First-principles data

formula  symmetry  case  method  remark  result
cubic Cu$_{4}$AgNb  F-43m, no. 216  -  SevenNet-0 (machine-learned potential)  -  bulk modulus 149 GPa
orthorhombic ZnBeSeTe  Pmm2, no. 25  -  GGA-PBEsol  -  lowest optical phonon at the zone centre (negative if imaginary) 81.19 cm⁻¹; mean lattice thermal conductivity at 300 K 19.55 W/(m K); mean lattice thermal conductivity at 300 K with a single isotope of each element 21.17 W/(m K)
zinc-blende magnesium telluride  -  -  PET-OMat-S (machine-learned potential)  -  highest zone-centre vibration of the computed cell 272.3 cm⁻¹
orthorhombic CdPdYGe$_{2}$  F222, no. 22  -  GGA-PBEsol  -  calculated band gap 0.0 eV
cubic PtTiBa$_{2}$O$_{6}$  Fm-3m, no. 225  -  WC  doubtful: it includes the strain energy of another functional's geometry  energy of formation -2.4 eV/atom
LiYCl4  C2/m  -1% uniaxial strain along [010]  HSE06+D3  without LO-TO splitting  top optical phonon 312 cm-1
trigonal CTiV  P3m1, no. 156  3/3 SL  PET-MAD-S 1.6 (machine-learned potential)  -  energy of formation -0.7 eV/atom
RbHgBiBr5Cl  P1  -  r²SCAN  -  highest zone-centre vibration of the computed cell 215.9 cm⁻¹; energy of mixing from RbHgBiBr6 and RbHgBiCl6 in the P312 structure -1.435 meV/atom
monoclinic GaAl$_{2}$InAs$_{2}$Sb$_{2}$  Pm, no. 6  ε$_{biax}$ = +1.5% in the (010) plane  HSE  -  calculated band gap 0.6 eV
tetragonal AgTiHf  P4/nmm, no. 129  -  MS2  -  calculated band gap 0.0 eV
MgSb2  I4122  -  rMS-RPBEl  -  volume 32 Å³/atom
Nb9FeRu2  C2/m  -  GGA-PBEsol  -  longitudinal speed of sound in a polycrystal 5.891 km/s; transverse speed of sound in a polycrystal 2.961 km/s; elastic Debye temperature 391.6 K